Calculated properties

formula	symmetry	system	theory	remark	result
paralaurionite (Pb(OH)Cl)	-	substitutional C impurity at the O site	DD-RSH-CAM	further charges may be stable	(+/0) CTL above the VBM 2.83 eV; (+/0) CTL below the CBM 1.78 eV; (0/2-) CTL above the VBM 3.09 eV; (0/2-) CTL below the CBM 1.52 eV
wolframite-type GaTaO4	P2/c	N on O's site, site 4g at 0.27 0.39 0.42	r²SCAN with HSE06 band edges	-	(3+/2+) CTL above the VBM 1.19 eV; (3+/2+) CTL below the CBM 3.95 eV; (0/-) CTL above the VBM 2.30 eV; (0/-) CTL below the CBM 2.84 eV